DFT results

Compound & Space group & System & Theory & Remark & Result \\
\hline
TiMo3STe7 & No. 6 & - & HISS & - & DOS near E_F (about ±0.4 eV) 0.284 states/eV per atom \\
Cr3CAs & Cmcm & neutral Cr-on-As antisite, 30-atom cell & r²SCAN & not the ground state; doubtful: the cells may be in different spin or electronic states, so their differences needn't come from the stated change & DOS near E_F (about ±0.4 eV) 0.734 states/eV per atom; near-E_F spin polarization 10.78 %; net magnetic moment of the simulation cell (spin only) 17.61 μ_B; largest on-site spin moment 2.248 μ_B \\
Mg2RhAl4Ge2 & No. 12 & V_Ge^{0} defect, 36 atoms per supercell & optB86b-vdW & - & DOS near E_F (about ±0.4 eV) 0.275 states/eV per atom \\
Ti4InBiN2 & No. 187 & P_N defect, substitution level 1/8 & HISS & - & DOS near E_F (about ±0.4 eV) 0.430 states/eV per atom \\